{"compound": "monoclinic P21/c HfO₂ with 6.25% cation-site Er doping and 1.56% of O sites vacant for charge compensation", "system": "polar-phase (111) in-plane lattice, ε∥ = +2%, this phase in its lowest-energy epitaxial orientation, single quasirandom Hf₃₀Er₂O₆₃ supercell", "method": "r2SCAN+rVV10", "effective coordination number of erbium": 6.8, "d_mean(Er), bond length [Å]": 2.252, "effective coordination number of hafnium": 6.6, "d_mean(Hf), bond length [Å]": 2.120, "effective coordination number of oxygen": 3.4, "d_mean(O), bond length [Å]": 2.123}
{"compound": "Er-doped, O-deficient tetragonal Hf₀.₅Zr₀.₅O₂ (P42/nmc) with Er on 6.25% of cation sites and compensating vacancies on 1.56% of O sites", "system": "polar-phase (111) in-plane lattice, ε∥ = 0%, this phase in its lowest-energy epitaxial orientation, single quasirandom Hf₁₅Zr₁₅Er₂O₆₃ supercell", "method": "r2SCAN+rVV10", "effective coordination number of erbium": 7.7, "d_mean(Er), bond length [Å]": 2.306, "effective coordination number of hafnium": 6.6, "d_mean(Hf), bond length [Å]": 2.136, "effective coordination number of zirconium": 6.8, "d_mean(Zr), bond length [Å]": 2.159}